Simulation summary

r²SCAN+rVV10//rev-vdW-DF2 predicts that adsorbed Ru(acac)2(CO)2 → adsorbed Ru(CH3C(O)CHC(CH2)O)(acac)(CO)2 + adsorbed H on Ru(10-15) pre-covered by CO at 5.9 nm⁻² (1.69 nm² cell, acac: acetylacetonate) (remark: the same calculation in rev-vdW-DF2 missed its lab check on clean surfaces' barriers; any barrier to entering the layer is left out) has an energy of the transition state relative to the gas-phase reactant of -3.09 eV.